crystal & symmetry & system & functional & result \\
\hline
BGaP$_{2}$ & #115 & at the lattice parameters of AlBP$_{2}$ & RPBE+D3 & calculated smallest direct gap 0.845 eV \\
Ge2N2O & Imm2 & - & HSE06@PBE & calculated E$_{g}$ 3.82 eV \\
Mg$_{3}$Pb & #194 & - & DFT (PBEsol) & density ρ 4.998 g/cm^3; mean nearest-neighbour distance 3.156 Å; a-axis length 6.375 Å; cell parameter along the c axis 5.289 Å; average Pb-site bond length (9 nearest neighbors) 3.204 Å \\
hexagonal MnNiGe & P63/mmc & -3% biaxial strain in the (0001) plane & SevenNet-l3i5 (machine-learned potential) & volume 12.2 Å^3/atom \\